First-principles data

Within RPBE on r²SCAN geometries, Pt migration by the vacancy mechanism in VN [P-6m2] (on V's site, paired with a vacancy of V) (remark: not checked against measurements; a structure wasn't relaxed in its final electronic state) is found to have a solute-vacancy binding energy (positive if they attract) of 1.06 eV. Within RPBE on r²SCAN geometries, Ge migration by the vacancy mechanism in MoP [P-6m2] (on P's site, paired with a vacancy of P) (remark: not checked against measurements) is found to have a solute-vacancy binding energy (positive if they attract) of 0.01 eV. Within optB86b-vdW on r²SCAN geometries, vacancy-mediated migration of rhenium in AlOs [Pm-3m] (Re substituting for Os together with an Os vacancy as the initial state, whose lowest-energy solute-vacancy complex places Re on an Al site) (remark: not checked against measurements; the host rearranges differently round the pair and the lone vacancy) is found to have a solute-vacancy binding energy (positive if they attract) of -0.05 eV. Within optB86b-vdW on r²SCAN geometries, vacancy-mediated migration of lithium in Al3Ni2 [P-3m1] (substitutional on the Al site, paired with V_Al) (remark: not checked against measurements; the host rearranges differently round the pair and the lone vacancy; in the lowest pair an atom of Ni has filled the Al vacancy and left its own site empty) is found to have a solute-vacancy binding energy (positive if they attract) of 0.11 eV. Vacancy-mediated migration of lanthanum in CMo2 [Pbcn] (Mo-site substitution plus Mo vacancy, a < c < b cell convention) was studied in RPBE on r²SCAN geometries (remark: not checked against measurements), where its solute-vacancy binding energy (positive if they attract) equals 2.72 eV. Bi migration by the vacancy mechanism in Ni2Si [Pnma] (starting from Bi on Ni's site and a vacancy of Ni, whose lowest pair has Bi moved to Si's site, axes b < a < c) was studied in PBEsol on r²SCAN geometries (remark: not checked against measurements; the host rearranges differently round the pair and the lone vacancy), where its solute-vacancy binding energy (positive if they attract) equals 1.41 eV. Mn migration by the vacancy mechanism in ZrC [Fm-3m] (on C's site, paired with a vacancy of C) was studied in optB86b-vdW on r²SCAN geometries (remark: not checked against measurements), where its solute-vacancy binding energy (positive if they attract) equals 0.42 eV. Within r²SCAN, Hf migration by the vacancy mechanism in Ti2CN [I41/amd] (an ordered alloy, on Ti's site, paired with a vacancy of Ti) (remark: not checked against measurements) is found to have a solute-vacancy binding energy (positive if they attract) of 0.15 eV.